Compound	Method	Remark	Result	expt.
Ba2NF (0001) with a dimolybdenum carbide (101) overlayer	r2SCAN+rVV10 with HSE06 band edges	this method failed a lab check: a barrier's change between two metals on one substrate	electron barrier height 1.24 eV; hole barrier height 0.596 eV	-
P42/mnm MoO2(100) on F-43m CdSe(110)	r2SCAN+rVV10 with HSE06 band edges	this method failed a lab check: a barrier's change between two metals on one substrate	electron barrier height 0.237 eV; hole barrier height 1.15 eV	-
lithium iodide (110) with a zirconium ditelluride (0001) overlayer	r2SCAN+rVV10 with HSE06 band edges	this method failed a lab check: a barrier's change between two metals on one substrate	electron barrier height 3.56 eV; hole barrier height 1.41 eV	-
aluminum antimonide (100) with a scandium monogermanide (010) overlayer	r2SCAN+rVV10 with HSE06 band edges	this method failed a lab check: a barrier's change between two metals on one substrate	electron barrier height 1.04 eV; hole barrier height 0.513 eV	-
molybdenum diselenide (0001) with a LuMg (111) overlayer	r2SCAN+rVV10 with HSE06 band edges	this method failed a lab check: a barrier's change between two metals on one substrate	electron barrier height 0.479 eV; hole barrier height 0.922 eV	-
calcium pyrovanadate (001) with a tantalum hemicarbide (10-10) overlayer	r2SCAN+rVV10 with HSE06 band edges	this method failed a lab check: a barrier's change between two metals on one substrate	electron barrier height 0.619 eV; hole barrier height 3.89 eV	-
sodium telluride (111) with a silver (111) overlayer	r2SCAN+rVV10 with HSE06 band edges	this method failed a lab check: a barrier's change between two metals on one substrate	electron barrier height 0.814 eV; hole barrier height 1.91 eV	-
monolayer indium monoselenide supported on Ti3C2Cl2	r2SCAN+rVV10 with HSE06 band edges	this method failed a lab check: a barrier's change between two contacts, against spectra	electron barrier height 0.548 eV; hole barrier height 1.86 eV	-
palladium (001)/baddeleyite-type hafnium oxide (111) stack	r2SCAN+rVV10 with HSE06 band edges	-	electron barrier height 2.40 eV	-
Fm-3m PrH2(110) on Cm AlGa3N4(010) [wurtzite (11-20)]	r2SCAN+rVV10 with HSE06 band edges	this method failed a lab check: a barrier's change between two metals on one substrate; 4f levels left out	electron barrier height 1.00 eV; hole barrier height 2.73 eV	-
interface between nickel monosilicide and silicon (110), with Se segregation	r2SCAN with HSE06 band edges	this method failed a lab check: a barrier's change on adding atoms	electron barrier height 0.345 eV; hole barrier height 0.774 eV	-
CoSi2 on Ge(110)	r2SCAN with HSE06 band edges	-	electron barrier height 0.591 eV; hole barrier height 0.0621 eV	-
zinc oxide (10-10) with an aluminum (100) overlayer	r2SCAN+rVV10 with HSE06 band edges	this method failed a lab check: a barrier's change between two metals on one substrate	electron barrier height -0.168 eV; hole barrier height 2.69 eV	Al on ZnO: Schottky barrier for electrons 0 eV (single crystal, nonpolar face, vacuum-cleaved)
monolayer phosphorene supported on osmium (0001)	r2SCAN+rVV10 with HSE06 band edges	the sheet didn't stay whole; this method failed a lab check: a barrier's change between two contacts, against spectra	electron barrier height 0.427 eV; hole barrier height 1.09 eV	-
barium trisulfide (101) with an aluminum (110) overlayer	r2SCAN+rVV10 with HSE06 band edges	this method failed a lab check: a barrier's change between two metals on one substrate	electron barrier height 1.30 eV; hole barrier height 1.15 eV	-
C49-TiSi2 on InGaAs2(110)	r2SCAN with HSE06 band edges	this method failed a lab check: a barrier's change between two contacts on one III–V crystal; this method failed a lab check: a barrier's change between two nitrides or other such compounds on Si or Ge	electron barrier height 0.160 eV; hole barrier height 0.359 eV	-
SrCaSn (101) with a nickel monosilicide (011) overlayer	r2SCAN+rVV10 with HSE06 band edges	this method failed a lab check: a barrier's change between two metals on one substrate	electron barrier height 0.158 eV; hole barrier height 0.461 eV	-
In(101) on HfSiO4(100) (zircon structure)	r2SCAN+rVV10 with HSE06 band edges	-	electron barrier height 2.23 eV	-
rubidium selenide (111) with a platinum manganese (001) overlayer	r2SCAN+rVV10 with HSE06 band edges	this method failed a lab check: a barrier's change between two metals on one substrate	electron barrier height 0.201 eV; hole barrier height 2.43 eV	-
ScPdSb (100) with an yttrium antimonide (100) overlayer	r2SCAN+rVV10 with HSE06 band edges	this method failed a lab check: a barrier's change between two metals on one substrate	electron barrier height 0.545 eV; hole barrier height -0.145 eV	-
tetragonal hafnium oxide (101) with a copper (110) overlayer, coincidence cell 3	r2SCAN+rVV10 with HSE06 band edges	this method failed a lab check: a barrier's change between two metals on one substrate	electron barrier height 1.96 eV; hole barrier height 4.35 eV	-
monolayer WSe2 on HfN(100)	r2SCAN+rVV10 with HSE06 band edges	this method failed a lab check: a barrier's change between two contacts, against spectra	electron barrier height 0.494 eV; hole barrier height 1.26 eV	-
titanium (0001)/potassium chloride (001) stack	r2SCAN+rVV10 with HSE06 band edges	-	electron barrier height 1.15 eV	-
R32 Ni3S2(01-12) on F-43m GaAs(110)	r2SCAN+rVV10 with HSE06 band edges	this method failed a lab check: a barrier's change between two metals on one substrate	electron barrier height 0.748 eV; hole barrier height 0.558 eV	-
Ca3Ti2O7 (100) with a niobium (100) overlayer	r2SCAN+rVV10 with HSE06 band edges	this method failed a lab check: a barrier's change between two metals on one substrate	electron barrier height 0.272 eV; hole barrier height 3.76 eV	-
bismuth metasilicate (110) with a Co2MnSi (110) overlayer	r2SCAN+rVV10 with HSE06 band edges	this method failed a lab check: a barrier's change between two metals on one substrate	electron barrier height 1.22 eV; hole barrier height 2.51 eV	-
Pm-3n Cr3Si(111) on P63mc AlN(0001)A	r2SCAN+rVV10 with HSE06 band edges	this method failed a lab check: a barrier's change between two metals on one substrate	electron barrier height 2.73 eV; hole barrier height 2.91 eV	-
Fm-3m Al(100) on Pm-3m SrZrO3(100)	r2SCAN+rVV10 with HSE06 band edges	this method failed a lab check: a barrier's change between two metals on one substrate	electron barrier height 0.215 eV; hole barrier height 4.63 eV	-
Pmmn Ag3Sn(100) on Cmce Ta3I7(110)	r2SCAN+rVV10 with HSE06 band edges	this method failed a lab check: a barrier's change between two metals on one substrate	electron barrier height 0.416 eV; hole barrier height 0.827 eV	-
gold(III) oxide (110) with a copper (111) overlayer	r2SCAN+rVV10 with HSE06 band edges	this method failed a lab check: a barrier's change between two metals on one substrate	electron barrier height 1.39 eV; hole barrier height 1.11 eV	-
boron suboxide (10-11) with an aluminum (100) overlayer	r2SCAN+rVV10 with HSE06 band edges	this method failed a lab check: a barrier's change between two metals on one substrate	electron barrier height 0.865 eV; hole barrier height 1.94 eV	-
monolayer hafnium disulfide supported on niobium carbide (100)	r2SCAN+rVV10 with HSE06 band edges	this method failed a lab check: a barrier's change between two contacts, against spectra	electron barrier height 0.261 eV; hole barrier height 1.79 eV	-